With DFT-PBE, we obtain for NiCo3Si8 [Cmmm] (-1.6% biaxial strain in the (010) plane) a longest distance from Co to its first shell of neighbours of 2.320 Å and a strain normal to the (010) plane of 2.058 %.